DFT results

optB88-vdW//r2SCAN+rVV10 predicts that the reaction [C4H9S]* + InMe3 → Me* + [C4H9S]InMe2* (InMe3 = trimethylindium) at a full inhibitor layer of butanethiol (bound by BuSH → C4H9S* + ½ H2; 5.9 per nm²), less one molecule per cell, on Mo (110), bare (surface cell area 1.54 nm²) (remark: not checked against measurements; other bonds change too; the separated products may be too high) has an overall reaction energy, separated reactants to separated products of 1.62 eV. r2SCAN+rVV10//rev-vdW-DF2 gives the reaction Ru(dmpd)* + O* → Ru* + CH3C(CH2)CHC(CH3)CH2O* on Ru(10-11) (dmpd: 2,4-dimethylpentadienyl) (remark: this method puts whole depositions too far uphill) a ΔE_rxn (species adsorbed separately) of 1.18 eV.